Within DFT (LDA), a (110)-oriented film of IrCoCuAl intermetallic (about 8 Å thick, with Ni for the outermost Al) is found to have a magnetization M of 0.55 Bohr magnetons per atom. Within DFT-HSE06, the (100) surface plane of Rb4IrO4 (rubidium iridium oxide) (I4/m, #87) (16.3 Å film) (remark: not the ground state) is found to have a magnetization M of 0.33 Bohr magnetons per atom. Within DFT-r2SCAN, a (100)-oriented film of SrCuO2 (strontium copper oxide) (about 9 Å thick, with Ni for the outermost Cu) is found to have a magnetization M of 0.19 Bohr magnetons per atom. The (100) surface plane of CoPt3Ni2 intermetallic (C2/m, #12) (6.5 Å film) was studied in DFT-r2SCAN, where its magnetization M equals 0.88 Bohr magnetons per atom. TiMn2Co6As6 (titanium manganese cobalt arsenide) (R-3, #148) was studied in DFT-PBEsol, where its magnetization M equals 0.40 Bohr magnetons per atom. DyZnAl (P-62m) was studied in DFT-PBEsol, where its magnetization M equals 1.61 Bohr magnetons per atom. Within r2SCAN+rVV10, a nanosheet of Mn2NiO8 (manganese nickel oxide) (P-3, #147) (2 layers) is found to have a magnetization M of 0.18 Bohr magnetons per atom. Within vdW-DF-C09, the (100) surface plane of LaCoPO (P4/nmm, #129) (3.9 Å film) is found to have a magnetization M of 0.00 Bohr magnetons per atom. Within DFT-PBEsol, the (010) surface plane of AgCoF4 (silver cobalt fluoride) (Cmmm, #65) (7.2 Å film) (remark: not the ground state) is found to have a magnetization M of 0.64 Bohr magnetons per atom. The (110) surface of Pt3Ni2Au (P4/mmm) (5.8 Å film) was studied in DFT-PBEsol, where its magnetization M equals 0.37 Bohr magnetons per atom. Within r2SCAN+D3(BJ), GeTiTe3 (R-3, #148) is found to have a magnetization M of 0.11 Bohr magnetons per atom. Within DFT-HSE06, a (10-10)-oriented film of Sc6MnAs2 (scandium manganese arsenide) (about 12 Å thick (on the ordered crystal's own axes), with Ti for the outermost Sc) is found to have a magnetization M of 0.01 Bohr magnetons per atom. The (110) surface plane of Zr3Mn2Zn intermetallic (P4/mmm, #123) (6.8 Å film) was studied in DFT-r2SCAN, where its magnetization M equals 0.56 Bohr magnetons per atom. The (001) surface plane of MnAsSe (P21/c, #14) (8.0 Å film) was studied in HISS, where its magnetization M equals 0.89 Bohr magnetons per atom. The (010) surface of TlMnCl3 (Pnma) (7.5 Å film) was studied in DFT-PBEsol, where its magnetization M equals 1.00 Bohr magnetons per atom. Within PBEsol+SOC, the (11-20) surface plane of Np2NSb (R-3m, #166) (6.7 Å film) is found to have a magnetization M of 1.70 Bohr magnetons per atom.